Computed values

When W(NtBu)2(NMe2)2 adsorbed on Si(111), with one H on each top Si atom (adsorbed as the whole molecule, 0.65 per square nanometre) is calculated with rev-vdW-DF2//r2SCAN+rVV10 (remark: not checked against measurements), the E_ads (negative for stable adsorption) is -0.57 eV.
When SiMe3Cl adsorbed on hydroxylated bixbyite Y2O3(111), with 3.1 bridging OH per nm² (adsorbed as the whole molecule, 0.52 per square nanometre) is calculated with RPBE-D3//r2SCAN+rVV10 (remark: not checked against measurements; at best metastable, as a reacted form is lower in r2SCAN+rVV10), the E_ads (negative for stable adsorption) is -0.69 eV.
When MoO2Cl2 adsorbed at aminated monoclinic HfO2(001) (bridging NH2: 3.8 nm⁻², bridging OH: 3.8 nm⁻²) (adsorbed as the whole molecule, 0.95 per square nanometre) is calculated with HSE06-D3//r2SCAN+rVV10 (remark: not checked against measurements; the surface is metastable, as it has a lower form), the E_ads (negative for stable adsorption) is -2.14 eV.
When C2H6 on the siloxane-terminated α-quartz SiO2(0001) surface (adsorbed as the whole molecule, 0.70 per square nanometre) is calculated with rev-vdW-DF2//r2SCAN+rVV10 (remark: not checked against measurements), the E_ads (negative for stable adsorption) is -0.17 eV.